RPBE ΔSCF on r²SCAN+rVV10 geometries run on pristine Mo(110), surface Mo atom (bonded to 10 Mo, and to 2 C of the adsorbate; 0.1 Å below the adsorbate-free surface's top heavy atom) beside intact adsorbed Cr(CO)6, 0.89 nm⁻² coverage (remark: its lab check passed, but had no case like this) finished: core-level Mo 3d5/2 binding energy (from the Fermi level, calibrated to one measured line) = 227.48 eV, core-level Mo 3d5/2 binding-energy shift (relative to the substrate's own line) = -0.41 eV
PBEsol ΔSCF on r²SCAN+rVV10 geometries run on hydroxylated monoclinic HfO2(001) surface (7.6 bridging OH/nm²), Mo atom (in MoO2; bonded to 2 O, and to 3 O of the surface) of the adsorbed product of the step O-H* + O-MoO2Cl* → (O)2MoO2* + HCl (earlier: MoO2Cl2 binds at O-H and loses Cl as HCl), 0.95 nm⁻² coverage (remark: its lab check passed, but had no case like this; its calibration, in a metal, may not carry over; the product may have lower forms; less sure, as electrons probably drifted into a level that the hole pulls down; functionals disagree widely; less sure for a transition metal in a compound) finished: core-level Mo 3d5/2 binding energy (from the vacuum level of the adsorbate-free surface, calibrated to one measured line) = 236.94 eV
HSE06 ΔSCF on r²SCAN+rVV10 geometries run on bare zinc-blende ZnS(110), Mo atom (bonded to 2 O and 2 Cl, and to S of the surface) of intact adsorbed MoO2Cl2, 0.82 nm⁻² coverage (remark: its lab check passed, but had no case like this; its calibration, in a metal, may not carry over; less sure, as electrons probably drifted into a level that the hole pulls down; functionals disagree widely; less sure for a transition metal in a compound) finished: core-level Mo 3d5/2 binding energy (from the vacuum level of the adsorbate-free surface, calibrated to one measured line) = 238.30 eV
PBEsol ΔSCF on r²SCAN+rVV10 geometries run on Ir(111), with a quarter layer of O in fcc hollows (2×2), Mo atom (in Cl4Mo; bonded to 4 Cl, and to O and 2 Ir of the surface) of reacted MoCl5 (split into Cl4Mo (on Ir and O) and Cl (on Ir)), coverage 0.98 per nm² (remark: its lab check passed, but had no case like this; its calibration, in a metal, may not carry over; other products may be lower; less sure for a transition metal in a compound) finished: core-level Mo 3d5/2 binding energy (from the Fermi level, calibrated to one measured line) = 229.24 eV
RPBE ΔSCF on r²SCAN+rVV10 geometries run on bare Ru(0001), Mo atom (bonded to 8 C, and to 4 Ru of the surface) of intact adsorbed Mo(C6H6)2, coverage 0.99 per nm² (remark: its lab check passed, but had no case like this; partly dissociated, with a bond stretched by over 18%; its calibration, in a metal, may not carry over; at best metastable, as a reacted form is lower; less sure for a transition metal in a compound) finished: core-level Mo 3d5/2 binding energy (from the Fermi level, calibrated to one measured line) = 227.93 eV
HSE06 ΔSCF on r²SCAN+rVV10 geometries run on unpassivated Si(111) surface in the 2×2 adatom–rest-atom structure, Mo atom (in ClMoO2; bonded to 2 O and Cl, and to Si of the surface) of reacted MoO2Cl2 (split into ClMoO2 (on Si) and Cl (on Si)), 0.65 nm⁻² coverage (remark: its lab check passed, but had no case like this; the real surface's full reconstruction is left out; its calibration, in a metal, may not carry over; other products may be lower; less sure, as electrons probably drifted into a level that the hole pulls down; about the mean of a spin-split line; less sure for a transition metal in a compound) finished: core-level Mo 3d5/2 binding energy (from the vacuum level of the adsorbate-free surface, calibrated to one measured line) = 234.00 eV
r²SCAN ΔSCF on r²SCAN+rVV10 geometries run on pristine Co(0001), Mo atom (bonded to O and 4 Cl, and to 2 Co of the surface) of intact adsorbed MoOCl4, 1.19 nm⁻² coverage (remark: its lab check passed, but had no case like this; its calibration, in a metal, may not carry over; at best metastable, as a reacted form is lower; about the mean of a spin-split line; may include a change of magnetic state; less sure for a transition metal in a compound) finished: core-level Mo 3d5/2 binding energy (from the Fermi level, calibrated to one measured line) = 228.51 eV
r²SCAN ΔSCF on r²SCAN+rVV10 geometries run on amorphous Al2O3 surface at a coverage of 7.2 OH per nm², Mo atom (in a molecule with no bond to the surface; bonded to 12 C) of intact adsorbed Mo(C6H6)2, 0.90 nm⁻² coverage (remark: its lab check passed, but had no case like this; one small patch, and a learned potential made the glass; the surface is metastable, as it has a lower form; its calibration, in a metal, may not carry over; less sure for a transition metal in a compound) finished: core-level Mo 3d5/2 binding energy (from the vacuum level of the adsorbate-free surface, calibrated to one measured line) = 231.91 eV